- adsorbate-free m-HfO₂(1̄11), reaction Hf(SCH3)4* + 4 H* (on O) → Hf vacancy holding 4 H + Hf(SCH3)4(g) at a top Hf atom (originally bonded to 6 O), 1.31 nm² cell: r2SCAN+rVV10 (remark: not checked against measurements; a state may be metastable; the last uptake includes an O atom's return to its site) energy required for desorption of the etch product 5.01 eV
- ScF3(100) at its sixfold site, reaction ScCl3* → Sc vacancy + ScCl3(g) at a top Sc atom (originally bonded to 6 F), 1.62 nm² cell: ωB97M-V//r2SCAN+rVV10 (remark: not checked against measurements; a state may be metastable; includes a rearrangement of the surface; the vacancy's form may be peculiar to r2SCAN+rVV10) energy required for desorption of the etch product 4.34 eV
- β-ZrF₄ (1̄11) facet, reaction Zr(CO)2* + 4 F* → Zr vacancy + ZrF4(CO)2(g) at a top Zr atom (originally bonded to 6 F), 1.80 nm² cell: HSE06-D3(BJ)//r2SCAN+rVV10 (remark: not checked against measurements; a state may be metastable) energy required for desorption of the etch product 2.13 eV
- SrF₂(111), reaction Sr(acnac)* + F* → Sr vacancy + SrF(acnac)(g) (acnac = 4-iminopent-2-en-2-olate) at a top Sr atom (originally bonded to 7 F), 1.29 nm² cell: rev-vdW-DF2//r2SCAN+rVV10 (remark: not checked against measurements) energy required for desorption of the etch product 5.26 eV
- NiCl₂(101̄4), reaction Ni(OiPr)* + Cl* → Ni vacancy + NiCl(OiPr)(g) at a top Ni atom (originally bonded to 5 Cl), 1.44 nm² cell: RPBE//r2SCAN+rVV10 (remark: not checked against measurements) energy required for desorption of the etch product 0.54 eV
- amorphous AlOF, reaction Al* + 3 F* → Al vacancy + AlF3(g) at a top Al atom (originally bonded to 4 F and 2 O), in a rebuilt form of the surface, 1.39 nm² cell: HSE06-D3(BJ)//r2SCAN+rVV10 (remark: not checked against measurements; one site of one small amorphous model) energy required for desorption of the etch product 5.27 eV
- fluorinated wurtzite ZnO(101̄0) with 11.9 F/nm², reaction Zn(CH3CN)* + 2 F* → Zn vacancy + ZnF2(CH3CN)(g) at a top Zn atom (originally bonded to 4 F and 1 O), 1.34 nm² cell: RPBE//r2SCAN+rVV10 (remark: not checked against measurements; the surface is metastable, as it has a lower form) energy required for desorption of the etch product 1.09 eV
- fluorinated anatase TiO₂(101) at an F density of 10.3 per nm², reaction Ti(acac)* + 3 F* → Ti vacancy + TiF3(acac)(g) at a top Ti atom (originally bonded to 4 O and 2 F), 1.16 nm² cell: ωB97M-V//r2SCAN+rVV10 (remark: not checked against measurements) energy required for desorption of the etch product 3.74 eV
- β-ZrF₄ (100) facet, reaction Zr(HCOO)2* + 2 F* → Zr vacancy + ZrF2(HCOO)2(g) at a top Zr atom (originally bonded to 6 F), 1.54 nm² cell: HSE06-D3(BJ)//r2SCAN+rVV10 (remark: not checked against measurements) energy required for desorption of the etch product 4.01 eV
- pristine amorphous Al₂O₃ surface, reaction AlCl3(NH3)2* + 3 H* (on O) → Al vacancy holding 3 H + AlCl3(NH3)2(g) at a top Al atom (originally bonded to 3 O), 1.11 nm² cell: r2SCAN+rVV10 (remark: not checked against measurements; one patch of a glass that a learned potential made) energy required for desorption of the etch product 2.49 eV
- amorphous AlF₃, reaction AlH* + 2 F* → Al vacancy + AlHF2(g) at a top Al atom (originally bonded to 5 F), 1.39 nm² cell: RPBE//r2SCAN+rVV10 (remark: not checked against measurements; one site of one small amorphous model) energy required for desorption of the etch product 2.32 eV
- adsorbate-free Cr₂O₃(011̄2), reaction Cr(acac)3* + 3 H* (on O) → Cr vacancy holding 3 H + Cr(acac)3(g) at a top Cr atom (originally bonded to 5 O), 1.32 nm² cell: r2SCAN+rVV10 (remark: not checked against measurements; a state may be metastable; crowded by its periodic images) energy required for desorption of the etch product 3.52 eV